* Cu (copper) [Fm$\bar{3}$m, cubic], interstitial H paired with Si substituting for Cu, 108-site supercell, 3.16 Å apart, sharing 3 host neighbours, H beside 6 Cu: DFT (r2SCAN) change in total relaxation volume on association of the two defects -0.1 Å³, greatest distance moved by a host atom 0.04 angstrom, net Bader charge of silicon 0.09 e, shortest Si-Cu interatomic distance 2.49 angstrom, displacement of Si from the ideal lattice site 0.04 angstrom, net Bader charge of hydrogen -0.28 e